{"formula": "orthorhombic Bi2WO6(100)", "sg": "Aea2, No. 41", "xc": "the study of adsorption in HSE06 (starting from r²SCAN's structures)", "OH adsorption energy (HSE06) [eV]": 1.74}
{"formula": "K2HgSnS4", "sg": "I-42m", "xc": "r²SCAN+rVV10", "shear modulus G [GPa]": 17, "elastic modulus [GPa]": 42}
{"formula": "RbAgO2", "sg": "Cmcm", "xc": "r²SCAN", "electronic contribution to the dielectric constant from r2SCAN": 3.79}
{"formula": "V5GaC2", "sg": "Immm", "case": "(103) surface", "xc": "r²SCAN", "surface energy [J m⁻²]": 2.6}
{"formula": "orthorhombic Ho2GeSi", "sg": "Amm2, No. 38", "case": "neutral Si vacancy, Si-rich", "xc": "r²SCAN", "defect formation energy [eV]": 2.4}
{"formula": "triclinic BaGe7P10", "sg": "P1, No. 1", "xc": "r²SCAN", "density [g/cm^3]": 3.97, "energy relative to the most stable decomposition products [meV/atom]": 44, "cohesion energy [eV/atom]": 3.69}
{"formula": "CrB-type SrGe", "xc": "r²SCAN+rVV10", "formation energy per atom [eV/atom]": -0.7}
{"formula": "Ca2Rh3Si", "sg": "R-3m", "xc": "r²SCAN", "spin polarization of the current (negative for minority spin) [%]": 0.00, "ħω_p (minimum over directions) [eV]": 3.82, "maximum directional plasma frequency ωp,max [eV]": 5.22, "ρ × λ [10⁻¹⁶ Ω m²]": 15.0, "resistivity–mean free path product along the most favorable axis [10⁻¹⁶ Ω m²]": 10.9, "resistivity scaling figure of merit ρ0 × λ (worst axis) [10⁻¹⁶ Ω m²]": 18.4}
{"formula": "orthorhombic Zr4Co2Cd2In3", "sg": "Pbam, No. 55", "xc": "r²SCAN", "largest local moment [μ_B]": 1.15, "volume magnetization μ0M [T]": 0.00, "abs((N_↑ − N_↓)/(N_↑ + N_↓)) at EF [%]": 0.00, "energy advantage of parallel spin alignment over the best alternative arrangement [meV per magnetic atom]": -49}
{"formula": "cubic Laves phase HfCr2(311)", "case": "no spin", "xc": "r²SCAN", "electron work function [eV]": 3.8}
{"formula": "D019 MgCd3", "sg": "P6_3/mmc, No. 194", "xc": "r²SCAN", "formation energy per atom [eV/atom]": -0.1, "experiment": "formation enthalpy = -20.8 kJ/mol for MgCd3 (298 K)"}
{"formula": "orthorhombic Ni5ZrO4(BO3)2(110)", "sg": "Pnma, No. 62", "xc": "r²SCAN+U", "remark": "may be polar", "surface energy [J m⁻²]": 1.3}
{"formula": "monoclinic Zr6N5", "sg": "C2/m, No. 12", "xc": "PBEsol", "shear modulus G [GPa]": 128, "elastic modulus [GPa]": 325}
{"formula": "Y2CoC", "sg": "Immm", "xc": "r²SCAN+rVV10", "formation energy per atom [eV/atom]": -0.3}
{"formula": "orthorhombic Zn2TiO4", "sg": "Imma, No. 74", "case": "Zn self-interstitial", "xc": "r²SCAN, against HSE06's band edges", "deepest defect level measured from the nearest band edge [eV]": 0.45}
{"formula": "NiWO4", "sg": "P2/c", "case": "(010) surface", "xc": "r²SCAN+U", "H2O adsorption energy at a metal or metalloid cation site [eV]": -1.00, "CO adsorption energy at a metal or metalloid cation site [eV]": -0.56, "relative energy of adsorption ΔEad(CO) − ΔEad(H2O) at a surface metal or metalloid ion [eV]": 0.44}
{"formula": "tetragonal KSnTe2", "sg": "I4/mcm, No. 140", "xc": "r²SCAN+rVV10", "formation energy per atom [eV/atom]": -0.7}
{"formula": "GdAuTe2", "sg": "P-421m", "xc": "r²SCAN+rVV10", "shear modulus G [GPa]": 24, "elastic modulus [GPa]": 61}
{"formula": "Zr3Pd", "sg": "Cmcm", "xc": "r²SCAN", "net magnetization [μB per atom]": 0.0}
{"formula": "monoclinic Ba3ScSb3(001)", "sg": "P2_1/c, No. 14", "xc": "r²SCAN", "r2SCAN-calculated energy of nondissociative adsorption of H2O [eV]": -1.03}
{"formula": "tetragonal In2TeO6", "sg": "P4_2/mnm, No. 136", "xc": "r²SCAN", "net magnetization [μB per atom]": 0.0}
{"formula": "monoclinic Ca5Si2N6", "sg": "C2/m, No. 12", "xc": "r²SCAN", "theoretical smallest direct gap [eV]": 2.94}
{"formula": "orthorhombic Ag(C5H5N)(SCN)", "sg": "P2_12_12_1, No. 19", "xc": "r²SCAN+D4", "theoretical bandgap energy [eV]": 2.6}
{"formula": "tetragonal BaMg2Ga2N4", "sg": "P4/m, No. 83", "xc": "HSE06", "theoretical smallest direct gap [eV]": 2.86, "theoretical Eg^SOC [eV]": 2.84}
{"formula": "D022 VAl3", "sg": "I4/mmm", "xc": "r²SCAN", "shear modulus G [GPa]": 111, "elastic modulus [GPa]": 260}
{"formula": "LiNbO3-type ZnSnO3(11-23)", "sg": "R3c, No. 161", "xc": "PBEsol", "remark": "may be polar", "surface energy [J m⁻²]": 1.6}
{"formula": "Zn7Pt(O2)8", "sg": "P-1", "case": "no spin", "xc": "r²SCAN", "mean atomic volume [Å3/atom]": 10}
{"formula": "cubic Nb6ReAu(111)", "sg": "Pm-3, No. 200", "xc": "r²SCAN", "surface energy [J m⁻²]": 2.6}
{"formula": "tetragonal Zr4NbC4(001)", "sg": "I4/m, No. 87", "xc": "r²SCAN", "electron work function [eV]": 3.5}
{"formula": "Fe2VSe3", "sg": "Pmmn", "xc": "r²SCAN+rVV10", "formation energy per atom [eV/atom]": -0.5}
{"formula": "Ag2SnTe2S", "sg": "Cc", "xc": "r²SCAN", "theoretical smallest direct gap [eV]": 0.25}
{"formula": "monoclinic Sb2F7(101)", "sg": "P2_1/m, No. 11", "xc": "r²SCAN+rVV10", "surface energy [J m⁻²]": 0.2}